Simulation summary

Compound, System, Theory, Remark, Zr 3d5/2 binding energy shift relative to the substrate peak [eV], Initial-state term of ΔEB(Zr 3d5/2) relative to the substrate line [eV], Core-hole screening contribution to the Zr 3d5/2 BE shift relative to the substrate signal [eV]
monoclinic ZrO2(-111) hydroxylated to 4.5 bridged OH groups/nm², "surface Zr atom (bonded to 6 O, and to Cl of the adsorbate; 1.5 Å below the adsorbate-free surface's top heavy atom; one of 2 alike) beside intact adsorbed AlCl3, surface coverage 0.75 nm⁻²", r2SCAN ΔSCF on r2SCAN+rVV10 geometries, "its lab check passed, but had no case like this; a bond of the surface opens; less sure for a transition metal in a compound", 0.05, 0.00, 0.05